First-principles data

## amorphous InGaZnO4 (a-InGaZnO4), In atom (bonded to 5 O and 1 H; to 5 O without the defect; 2.16 Å from the defect) at interstitial H (charge -1; as H on metal; nearest metals Zn at 1.7 Å, Zn at 1.8 Å, In at 2.2 Å, Zn at 2.5 Å and In at 3.2 Å)
LAK on r2SCAN geometries results
remark: such values missed their lab check, which had only other elements; a learned potential made the glass; usually not the lowest form at this charge
quadrupole coupling C_Q of ¹¹⁵In: 225 MHz